Calculated properties

Compound & Functional & Remark & Thermochemical threshold at 0 K [eV] \\
\hline
dissociative electron capture by gaseous CFCl$_2$Br to give CCl$_2$Br + F⁻ & PBE0-D3(BJ)//ωB97X-D3(BJ) & not checked against measurements & 1.08 \\
Br⁻ formation from gaseous RuClBr by electron-induced ion-pair dissociation, leaving RuCl⁺ & ωB97M-V//ωB97X-D3(BJ) & not checked against measurements & 8.25 \\
the gas-phase dissociative electron attachment e⁻ + InHEt → InH + C2H5⁻ & B2GP-PLYP-D3(BJ)//ωB97X-D3(BJ) & not checked against measurements & 1.21 \\
the gas-phase dissociative ionization e⁻ + Al(OH)3 → Al(OH)2⁺ + OH + 2 e⁻ & ωB97M-V//ωB97X-D3(BJ) & not checked against measurements; a structure keeps a stray imaginary mode & 12.71 \\
the gas-phase dissociative electron attachment e⁻ + SbCl2(NHMe) → SbCl(NHMe)⁻ + Cl & CCSD(T)//ωB97X-D3(BJ) & not checked against measurements & 1.95 \\
gas-phase dissociative electron attachment e⁻ + AlCl(NMe2) → Al(NMe2) + Cl⁻ & ωB97M-V//ωB97X-D3(BJ) & not checked against measurements & -0.40 \\
the gas-phase dissociative electron attachment e⁻ + POBr → PO⁻ + Br & PBE0-D3(BJ)//ωB97X-D3(BJ) & not checked against measurements & 1.92 \\
the gas-phase dissociative ionization e⁻ + Hf(SH)3 → Hf(SH)2 + SH⁺ + 2 e⁻ & r2SCAN-D4//ωB97X-D3(BJ) & not checked against measurements & 14.50 \\
electron-induced loss of a singly charged fluorine cation from gas-phase CFCl$_2$ leaving neutral CCl$_2$ and 2 free electrons & CCSD(T)//ωB97X-D3(BJ) & not checked against measurements & 21.40 \\
e + ReO(OH) → O + Re(OH)+ + 2e (dissociative ionization, gas phase) & B2GP-PLYP-D3(BJ)//ωB97X-D3(BJ) & not checked against measurements & 14.67 \\
gas-phase dissociative ionization e⁻ + SnMe(CF3) → Sn(CF3) + CH3⁺ + 2 e⁻ & PBE0-D3(BJ)//ωB97X-D3(BJ) & not checked against measurements & 12.35 \\
the gas-phase dissociative electron attachment e⁻ + PdO → Pd + O⁻ & PBE0-D3(BJ)//ωB97X-D3(BJ) & not checked against measurements & 1.03 \\